First-principles data

| Formula | Space group | Case | Theory | E_vac − E_VBM [eV] |
|---|---|---|---|---|
| Ba4HfRu3O12 | R-3m, No. 166 | (10-11)-oriented surface, outermost layer Ba, subsurface O, from the bulk band edges | HSE06 hybrid DFT | 3.98 |
| C11H10Cl2CuIN2S2 | P-1, No. 2 | (100)-oriented surface, outermost layer H (out of CH), subsurface S (out of CS), C (out of CH), H (out of CH), H, C, S, C (out of CS), C, C (out of CH) and H, from the bulk band edges | r²SCAN+rVV10 | 3.92 |
| monoclinic FeNbO4 | P2/c | (001) surface, ending in 2 O over FeNb, from the bulk band edges | r²SCAN+U | 7.26 |
| petedunnite (CaZnSi2O6) | - | (010)-oriented surface, outermost layer a half-occupied layer of O, subsurface Ca, from the bulk band edges | r2SCAN meta-GGA | 7.35 |
| RbH2PO3 | P21/c | (100) surface, ending in H over HO, P (out of RbPO), half a plane of O, RbO (out of RbPO), H and O, from the bulk band edges | HSE06 hybrid DFT | 6.74 |
| Y3ScO6 | Cmc2_1, No. 36 | (100)-oriented surface, outermost layer Y, subsurface 2 O, from the bulk band edges | HSE06 hybrid DFT | 4.59 |
| ZnIn3AsTe4 | P1, No. 1 | (2-10)-oriented surface, outermost layer ZnIn3AsTe3, subsurface Te, from the bulk band edges | r²SCAN+rVV10 | 5.40 |
| Rb3V2Br9 | P6_3/mmc, No. 194 | (0001)-oriented surface, outermost layer Rb, subsurface 3 Br, from the bulk band edges | HSE06 hybrid DFT | 6.71 |
| YCu7O12 | Im-3, No. 204 | (100)-oriented surface, outermost layer a half-occupied layer of Cu, subsurface 2 O, from the bulk band edges | HSE06 hybrid DFT | 7.79 |
| LaYTe3 | Cmcm, No. 63 | (001)-oriented surface, outermost layer a half-occupied layer of LaTe, subsurface Te, from the bulk band edges | r²SCAN+rVV10 | 4.66 |
| Al2SnTe | I-42d | (110) surface, ending in Al2SnTe over Al2SnTe, from the bulk band edges | HSE06 hybrid DFT | 5.02 |
| Bi(TeO3)I | P2_1/c, No. 14 | (210)-oriented surface, outermost layer TeO (out of BiTeO2), subsurface a half-occupied layer of O, Te, a half-occupied layer of I, O, a half-occupied layer of O, a half-occupied layer of I, a half-occupied layer of O, BiO (out of BiTeO2) and Bi, from the bulk band edges | HSE06 hybrid DFT | 6.38 |
| Ag2CuAsS4 | I-4, No. 82 | (001)-oriented surface, outermost layer Ag (out of AgCu), subsurface 2 S, from the bulk band edges | r2SCAN meta-GGA | 5.12 |
| ordered Sr0.5Ca0.5ZnF4 | I-4, No. 82 | (001)-oriented surface, outermost layer 2 F, subsurface CaZn, from the bulk band edges | HSE06 hybrid DFT | 10.05 |
| Sr4Ta2O9 | P6_3/m, No. 176 | (10-10)-oriented surface, outermost layer 2 Sr (out of Sr2Ta2), subsurface 2 O, O, O, 2 Ta (out of Sr2Ta2) and 2 O, from the bulk band edges | HSE06 hybrid DFT | 5.03 |
| MgCrO4 | C2/m, No. 12 | (110)-oriented surface, outermost layer a half-occupied layer of O, subsurface a half-occupied layer of O and Cr, from the bulk band edges | HSE06 hybrid DFT | 9.38 |
| BaCaSi | Pnma | (101) surface, ending in Ba over Si, Ba and Ca, from the bulk band edges | r2SCAN meta-GGA | 2.40 |
| MgGa2SnAs4 | I-42m, No. 121 | (101)-oriented surface, outermost layer a half-occupied layer of Mg, subsurface As, from the bulk band edges | HSE06 hybrid DFT | 4.97 |
| As2O3 | P2_1, No. 4 | (30-1)-oriented surface, outermost layer O, subsurface O and AsO, from the bulk band edges | r²SCAN+rVV10 | 6.16 |
| Y2P4O13 | C222_1, No. 20 | (100)-oriented surface, outermost layer a half-occupied layer of O, subsurface 2 O (out of PO2), a half-occupied layer of Y2P2O4, P (out of PO2), a half-occupied layer of O and O, from the bulk band edges | HSE06 hybrid DFT | 9.43 |
| AgCuAl2S4 | I-42m, No. 121 | (001)-oriented surface, outermost layer Cu (out of AgCu), subsurface 2 S, from the bulk band edges | HSE06 hybrid DFT | 5.65 |
| paralstonite Ba0.5Ca0.5CO3 | - | (10-10)-oriented surface, outermost layer O, subsurface O and Ca, from the bulk band edges | r2SCAN meta-GGA | 6.55 |
| full-Heusler Ru2CrGe | - | (111)-oriented surface, outermost layer a half-occupied layer of Ru, subsurface Ge, from the bulk band edges | r2SCAN meta-GGA | 3.91 |
| CuMgZnF6 | P42nm | (101) surface, ending in F over Cu, F and F, from the bulk band edges | r2SCAN meta-GGA | 6.57 |
| CsAlCl4 | Pnma, No. 62 | (100)-oriented surface, outermost layer Cl, subsurface Cs, from the bulk band edges | r²SCAN+rVV10 | 7.37 |
| Ti2Pt2AlSb | I-42d, No. 122 | (001)-oriented surface, outermost layer Ti2AlSb, subsurface 2 Pt, from the bulk band edges | HSE06 hybrid DFT | 4.71 |
| NbCl4 | C2/m, No. 12 | (20-1)-oriented surface, outermost layer 3 Cl, subsurface Cl, from the bulk band edges | HSE06 hybrid DFT | 7.21 |
| BaIn2P2 | P63/mmc | (10-11) surface, ending in half a plane of BaIn2 over In, from the bulk band edges | HSE06 hybrid DFT | 2.47 |
| Na(H3PO4)(H2PO4) | P21/c | (100) surface, ending in H over H and O, from the bulk band edges | r2SCAN meta-GGA | 8.36 |
| ordered AgIn0.5Ga0.5O2 | P-3m1, No. 164 | (01-11)-oriented surface, outermost layer a half-occupied layer of Ga, subsurface O, from the bulk band edges | r2SCAN meta-GGA | 5.20 |
| SrRuF6 | P-1, No. 2 | (1-10)-oriented surface, outermost layer F, subsurface F and F, from the bulk band edges | HSE06 hybrid DFT | 8.61 |
| CoP2O6 | C2/c, No. 15 | (001)-oriented surface, outermost layer 2 O, subsurface O and P, from the bulk band edges | r²SCAN+U | 8.82 |